{"formula": "tetragonal CaSrS2", "sg": "P4/mmm, #123", "xc": "r²SCAN", "cell volume per atom [Å³ per atom]": 25.5}
{"formula": "tetragonal CuNi3", "sg": "I4/mmm, #139", "xc": "r²SCAN", "bulk elastic modulus [GPa]": 205}
{"formula": "orthorhombic NaIO3 (sodium iodate)", "sg": "Pnma, #62", "xc": "HSE06", "calculated lowest direct bandgap [eV]": 5.36}
{"formula": "Ba2OBr2", "sg": "Ibam", "xc": "r²SCAN", "rigidity modulus [GPa]": 10, "Young's modulus of elasticity [GPa]": 28}
{"formula": "orthorhombic NiErSi", "sg": "Pnma, #62", "case": "(101) surface, spin-unpolarized", "xc": "r²SCAN", "vacuum work function [eV]": 2.95}
{"formula": "tetragonal Cd8AgMg2", "sg": "P4/mmm, #123", "case": "(103) surface", "xc": "r²SCAN", "remark": "perhaps lowered by a distortion", "specific surface energy [J/m2]": 0.64}
{"formula": "tetragonal BeCaAsF", "sg": "P4/nmm, #129", "xc": "an optimally tuned hybrid (PBE-based)", "tuned amount of Fock exchange in the short range [%]": 28.2, "position variance ⟨r²⟩ − ⟨r⟩² of the tuning Wannier function [Å²]": 2.91}
{"formula": "monoclinic AgAsO2", "sg": "P21, #4", "xc": "r²SCAN", "calculated E_gap [eV]": 2.63}